antipolar orthorhombic (Pbca) HfO2 with Tb on 6.25% of the cation sites and compensating vacancies on 1.56% of the O sites, stress-free, one quasi-random Hf30Tb2O63 cell
functional: r²SCAN+rVV10
effective coordination number of Tb: 6.9
mean bond length of Tb: 2.303 Å
effective coordination number of Hf: 6.7
mean bond length of Hf: 2.128 Å
effective coordination number of O: 3.4
mean bond length of O: 2.133 Å